Simulation summary

| compound | case | functional | remark | indium-115 quadrupolar coupling C_Q [MHz] | quadrupolar asymmetry parameter ηQ |
|---|---|---|---|---|---|
| a-InGaZnO₄ cooled at a rate of 270 × 10¹² K/s | In atom (with a share of the trapped electrons; neighbours O at 2.16, 2.18, 2.18 and 2.25 Å; nearest metal In at 2.89 Å; 2.48 Å from the defect) at an O vacancy holding one H (charge -1; as H on metal; the missing O was bonded to 1 In and 2 Ga; nearest metals Ga at 1.7 Å, Ga at 1.8 Å, In at 2.5 Å, Ga at 3.4 Å and Zn at 3.4 Å) | LAK on r²SCAN geometries | such values missed their lab check, which had only other elements; a learned potential made the glass; metals trap two of the electrons, and in HSE06 such forms are almost never as stable as charge +1; includes a lasting rearrangement of the glass | -168 | 0.67 |